Computed values

| compound | symmetry | functional | remark | result |
|---|---|---|---|---|
| Mg₂Al₃GaO₈ | R3̄m, no. 166 | GGA-PBEsol | doubtful | reciprocal of the direction-averaged inverse hole effective mass 2.163 m_0 |
| Co₂GeS₄ | I4̄2m, no. 121 | r2SCAN meta-GGA | doubtful | reciprocal of the direction-averaged inverse hole effective mass 2.509 m_0 |
| Cs2MgSnTe4 | I-42m | rMS-RPBEl | - | reciprocal of the direction-averaged inverse hole effective mass 0.742 m_0 |
| Ga₄Te₃Se | P3m1, no. 156 | TASK | - | reciprocal of the direction-averaged inverse hole effective mass 0.364 m_0 |
| LiZrRhSi | F-43m | BEEF-vdW | - | reciprocal of the direction-averaged inverse hole effective mass 1.001 m_0; Voigt–Reuss–Hill shear modulus 69.05 GPa; Hill Young's modulus EH 178.8 GPa; stiffness matrix element C11 201.5 GPa; stiffness matrix element C12 117.0 GPa |
| Sc2GeMoO8 | I-4 | mTASK | doubtful | reciprocal of the direction-averaged inverse hole effective mass 3.050 m_0 |
| Pb3HgTe4 | Pm | DFT-LDA | - | reciprocal of the direction-averaged inverse hole effective mass 0.332 m_0 |
| La₂ScSbTe₆ | Cm, no. 8 | HSE06+D3(BJ) | doubtful | reciprocal of the direction-averaged inverse hole effective mass 0.534 m_0 |